Computed values

PET-MAD-S 1.6 (machine-learned potential) run on Ba₂Ag₃ZnAl₄ (P4̄m2), point defect Ag(Al)⁰ (site 1 of 3), 40-atom cell, from the pure elements finished: formation energy = 0.35 eV
r2SCAN run on BaPtIrGe₂ (I4̄m2), point defect V(Ge)⁰, 25-atom cell, from the pure elements finished: formation energy = 1.68 eV
AM05 run on C49 TiSi₂, point defect V(Si)⁰ (8-fold site), 30-atom cell, Ti-rich (remark: doubtful: it includes the strain energy of another functional's geometry) finished: formation energy = 0.72 eV
TM run on Cu₅SnAs (P4/mmm), point defect V(Cu)⁰ (11-fold site), 28-atom cell, from the pure elements (remark: doubtful: it includes the strain energy of another functional's geometry) finished: formation energy = 0.33 eV
r²SCAN+D3(BJ)-ATM run on WPd₁₂Sn₃ (P4/mmm), point defect W(Pd)⁰ (site 1 of 5), 32-atom cell, from the pure elements finished: formation energy = 0.76 eV
HSE06 run on TaNbNi (Fmmm), point defect V(Ni)⁰, 36-atom cell, from the pure elements (remark: doubtful: it includes the strain energy of another functional's geometry) finished: formation energy = 2.65 eV
r²SCAN+D3(BJ) run on Ga₇N₂P₃As₂ (P1), point defect Nᵢ⁰, 28-atom cell, from the pure elements finished: formation energy = 1.88 eV
PET-MAD-S 1.6 (machine-learned potential) run on Ag₂Cu₃In (P3m1), point defect V(Cu)⁰ (site 1 of 6), 48-atom cell, from the pure elements finished: formation energy = 0.68 eV
r²SCAN+rVV10 run on Nb₂Pd₉Bi (P4/mmm), point defect V(Nb)⁰, 24-atom cell, from the pure elements finished: formation energy = 1.57 eV
r²SCAN+SOC run on TiPdIn (P6₃/mmc), point defect Pd(Ti)⁰, 36-atom cell, from the pure elements (remark: doubtful: it includes the strain energy of another functional's geometry) finished: formation energy = -0.11 eV
LDA run on Ge8S3Se5 (P1), neutral Ge interstitial, 32-atom cell, from the pure elements (remark: doubtful: it includes the strain energy of another functional's geometry) finished: formation energy = 1.46 eV
PBEsol run on Sc6RhTe2 (P31m), neutral Sc-on-Te antisite, 27-atom cell, from the pure elements finished: formation energy = 3.34 eV
SCAN run on Mg₂RuPt₉ (P4/mmm), point defect V(Mg)⁰, 24-atom cell, from the pure elements (remark: doubtful: it includes the strain energy of another functional's geometry) finished: formation energy = 3.67 eV
rSCAN run on SrPtAl₂Si (I4mm), point defect Srᵢ⁰, 25-atom cell, from the pure elements (remark: doubtful: it includes the strain energy of another functional's geometry) finished: formation energy = 5.23 eV
r2SCAN run on HfTaV₂Ge₂ (P4mm), point defect Hf(V)⁰, 24-atom cell, from the pure elements finished: formation energy = 0.67 eV
r²SCAN+SOC run on Ca₄Ir (Pm3̄m), point defect V(Ca)⁰ (2-fold site), 40-atom cell, Ca-rich (remark: doubtful) finished: formation energy = -0.11 eV